DFT results

YGaN2 (space group R-3m) by PBEsol → hole mass (harmonic mean over directions) 0.678 m_e, shear modulus (Hill average) 45.55 GPa, Young's modulus (Hill average) 126.3 GPa, elastic constant C11 319.9 GPa, elastic constant C12 146.0 GPa
Hf₃GeO₈ (space group P-43m) by PBE (remark: doubtful) → hole mass (harmonic mean over directions) 2.721 m_e